Computed values

Within r2SCANh, rhombohedral SrCaO2 (space group R-3m) (-1% (0001) biaxial strain) is found to have a calculated band gap of 4.71 eV.
monoclinic C2H8FN4O4P (space group Cc) (uniaxially strained by -1.6% along [001]) was studied in HSE06+D3, where its calculated band gap equals 6.67 eV.
triclinic V2WSiGe5 (space group P1) (uniaxially strained by -2.4% along [010]) was studied in r2SCAN, where its density of states within about 0.2 eV of the Fermi level equals 0.461 states/eV per atom, its energy relative to the unstrained cell equals 7.797 meV/atom and its uniaxial stress, positive in tension equals -7.327 GPa.
tetragonal Fe2PtAgNi4 (space group P4/mmm) was studied in PBEsol, where its elastic constant C44 equals 126.8 GPa, its Poisson's ratio (Hill average) equals 0.308, its longitudinal speed of sound in a polycrystal equals 5.435 km/s, its transverse speed of sound in a polycrystal equals 2.860 km/s and its elastic Debye temperature equals 414.8 K.
tetragonal Ti4CoPd (space group P4/mmm) was studied in PBEsol+DMFT, where its largest lasting moment of a d shell in the paramagnet equals 0.377 μB, its largest instantaneous moment of a d shell equals 1.671 μB and its mass enhancement of the quasiparticles equals 1.362.
monoclinic HfMoZr4N6 (space group Pm) (uniaxially strained by +1.2% along [001]) was studied in MACE-MPA-0 (machine-learned potential), where its volume equals 11.9 Å³/atom.
monoclinic Co3Au3Sn2 (space group Pm) (under uniaxial strain of +2% in the [010] direction, other dimensions fixed) was studied in HSE12s, where its net magnetic moment equals 0.00 μB/atom.
Within r2SCAN, orthorhombic SrBiF5 (space group Immm) is found to have a hole mass (harmonic mean over directions) of 0.671 m_e.
tetragonal VW5Sn2 (space group P-4m2) was studied in MACE-MPA-0 (machine-learned potential), where its formation energy equals 0.28 eV/atom.
Within HSE06+D3(BJ), triclinic C23H6F10O2S2 (space group P-1) (at 1 gigapascals) is found to have a calculated smallest direct gap of 1.864 eV.
Within r2SCAN, Zr3Ti2Si3 (space group Cmcm) (-0.5% biaxial strain in the (100) plane) is found to have a longest distance from Zr to its first shell of neighbours of 3.063 Å.
Within HSE06, tetragonal Sr4Hf3O10 (space group I4/mmm) (+0.5% (110) biaxial strain) is found to have a calculated smallest direct gap of 5.563 eV.
Within HSE12s, tetragonal Nb2VW (space group P4/mmm) is found to have a density of states within about 0.2 eV of the Fermi level of 1.092 states/eV per atom, a mean Fermi velocity of 5.357 10⁵ m/s, an elastic constant C11 of 287.2 GPa, an elastic constant C12 of 194.9 GPa, an elastic constant C13 of 181.2 GPa and an elastic constant C33 of 294.1 GPa.
VZnBi (space group I4/mmm) was studied in PET-MAD-S 1.6 (machine-learned potential), where its shear modulus (Hill average) equals 46.19 GPa, its Young's modulus (Hill average) equals 117.6 GPa, its elastic constant C11 equals 157.1 GPa, its elastic constant C12 equals 81.23 GPa, its elastic constant C13 equals 46.87 GPa and its elastic constant C33 equals 126.4 GPa.
SbP5 (space group Cm) (-1.5% biaxial strain in the (001) plane) was studied in r2SCAN+D3(BJ), where its calculated band gap equals 0.00 eV.
orthorhombic TiMoPt4 (space group Pmmm) was studied in MACE-MPA-0 (machine-learned potential), where its bulk modulus equals 244 GPa.
monoclinic Ni3Cu7 (space group C2/m) was studied in r2SCAN, where its density of states within about 0.2 eV of the Fermi level equals 0.554 states/eV per atom.
Within MS1, KFeF6 (space group R-3) is found to have a net magnetic moment of 0.38 μB/atom.
tetragonal CuAl2PSe2 (space group I-4m2) was studied in SevenNet-0 (machine-learned potential), where its volume equals 21.7 Å³/atom.
Within PBEsol, tetragonal V4Mn5 (space group I4/mmm) is found to have a volume of 11.3 Å³/atom.
Within LDA, monoclinic SnGe (space group P2_1) is found to have a volume of 24.2 Å³/atom.
Within HSE06, Zn2P2O7 (space group P21/c) is found to have a calculated band gap of 6.04 eV.
Within DD-r2SCANH, CH7Ga3O (space group P-1) is found to have a calculated smallest direct gap of 5.003 eV.
Within PBEsol, tetragonal RuNiAl2 (space group P4/mmm) is found to have a density of states within about 0.2 eV of the Fermi level of 0.356 states/eV per atom, a mean Fermi velocity of 5.265 10⁵ m/s, a shear modulus (Hill average) of 108.8 GPa, a Young's modulus (Hill average) of 274.7 GPa, an elastic constant C11 of 303.2 GPa and an elastic constant C12 of 140.8 GPa.